Calculated properties

Q: What does ωB97X-D3(BJ) give for gaseous CFI2⁺ (singlet, cation of: fluorodiiodomethyl radical)?
A: The C–F interatomic distance is 1.278 angstrom, the carbon–iodine distance (centre to ligand) is 1.997 angstrom, the F-C-I bond angle is 117 deg and the I–C–I valence angle is 125 deg.

Q: What does ωB97X-D3(BJ) give for gaseous CF⁺ (singlet, cation of: carbon monofluoride)?
A: The C–F interatomic distance is 1.158 angstrom.

Q: What does ωB97X-D3(BJ) give for gaseous CFBr2I⁺ (doublet, cation of: dibromofluoroiodomethane)?
A: The C–F interatomic distance is 1.313 angstrom, the center-to-ligand d_min(C–Br) is 1.872 angstrom, the max. central atom-ligand distance d(C-Br) is 1.942 angstrom, the C–I interatomic distance is 2.158 angstrom, the Br–C–Br valence angle is 115 deg and the minimum bond angle θ(Br–C–F) is 111 deg.

Task: estimate the ωB97X-D3(BJ) result for gaseous CFClBrI⁻ (doublet, anion of: bromochlorofluoroiodomethane).
Answer: C–F interatomic distance 1.349 angstrom, C–Cl interatomic distance 1.777 angstrom, C–Br interatomic distance 1.965 angstrom, C–I interatomic distance 2.741 angstrom, Br-C-Cl bond angle 109 deg and Br-C-F bond angle 108 deg